Cs₄Se₂Te₃S [P1, #1] | HSEsol (remark: doubtful: it includes the strain energy of another functional's geometry) | energy of mixing from Cs2SeS2 and Cs2SeTe2 in the Cmc21 structure: 11.04 meV/atom